Simulation summary

In3Ga4AlP8 (Pm, No. 6) by PBE+D3 => me* 0.09 m_0
Pb2FeNbO6 (Fm-3m, No. 225), opposite spins on successive (111) layers by GGA-PBEsol => atomic volume 12.6 Å3/atom